Computed values

Crystal	Space group	Case	Method	Remark	Isotropic ⁶⁷Zn hyperfine coupling a [MHz]	Axial ⁶⁷Zn hyperfine coupling b (A∥ = a + 2b) [MHz]
wurtzite ZnO	P63mc	Ir on Zn's site, charge 0, spin 3/2, about C3v symmetry, nucleus: Zn with 4 O at 1.97 Å, 3.31 Å from the atom with the most spin, mean of 3 alike	HSE06	the isotropic part lacks core polarization	-0.55	-0.14